Computed values

SevenNet-l3i5 (machine-learned potential) predicts that the (110) surface of zinc-blende BP [F-43m] (6.4 Å film) has a surface energy of 1.6 J/m2.
WC predicts that a (001) slab of B1 ZrN (4.6 Å thin film) (remark: doubtful: it includes the strain energy of another functional's geometry) has a surface energy of 1.7 J/m2.
r2SCAN meta-GGA gives a (100) slab of In1 N5 Sc4 [C2/m] (4.6 Å thin film) a surface energy of 3.5 J/m2.
PET-OMat-S (machine-learned potential) predicts that a (110) slab of Hf1 S4 Sn1 [Imma] (5.1 Å thin film) has a surface energy of 0.3 J/m2.
MACE-MPA-0 (machine-learned potential) predicts that a (001) slab of low cristobalite (SiO2) (8.8 Å thin film) has a surface energy of 1.9 J/m2. In experiments on SiO2 (amorphous), the mean surface energy is 0.26 J/m² (296 K, total surface energy (enthalpy), heat of solution).
DFT (PBEsol) gives a (110) slab of In4 Ni1 [Ccce] (10.9 Å thin film) a surface energy of 0.8 J/m2.
r2SCAN+rVV10 predicts that a (010) slab of As1 Ga5 Sb4 [Cm] (4.3 Å thin film) (remark: doubtful: it includes the strain energy of another functional's geometry) has a surface energy of 0.6 J/m2.
LAK predicts that a (001) slab of Al1 O4 P1 [P2_1] (13.5 Å thin film) (remark: doubtful: it includes the strain energy of another functional's geometry) has a surface energy of 1.0 J/m2.
DFT (PBE) predicts that the (010) surface of Ni2GeSi [Pmc21] (5.6 Å film) (remark: doubtful: it includes the strain energy of another functional's geometry) has a surface energy of 2.1 J/m2.
WC gives a (110) slab of Ge1 Mo1 Si1 [I4mm] (9.1 Å thin film) (remark: doubtful: it includes the strain energy of another functional's geometry) a surface energy of 2.1 J/m2.
optB86b-vdW predicts that a (101) slab of Ca1 Co2 Ge2 [I4/mmm] (7.4 Å thin film) (remark: doubtful: it includes the strain energy of another functional's geometry) has a surface energy of 1.7 J/m2.
PET-OMat-S+D3(BJ) (machine-learned potential) gives a (100) slab of Cl5 K3 Na2 [Immm] (4.2 Å thin film) a surface energy of 0.3 J/m2.
r2SCAN+rVV10 predicts that the (110) surface of Mo [Im-3m] (8.9 Å film) (remark: doubtful: it includes the strain energy of another functional's geometry) has a surface energy of 3.4 J/m2. Measurements on Mo (bcc, Im-3m) find a mean surface energy of 2.2 J/m².
DFT (PBEsol) gives the (010) surface of YScO3 [P21/m] (3.7 Å film) a surface energy of 1.0 J/m2.
SCAN predicts that a (110) slab of sinoite (Si2N2O) (18.9 Å thin film) (remark: doubtful: it includes the strain energy of another functional's geometry) has a surface energy of 2.0 J/m2.
PET-OMAD-S (machine-learned potential) gives the (10-10) surface of In6PSb5 [P-3m1] (7.3 Å film) a surface energy of 0.4 J/m2.